{"formula": "BiSbS3", "sg": "Pnma", "xc": "HSE06+D3", "calculated electronic band gap [eV]": 1.61}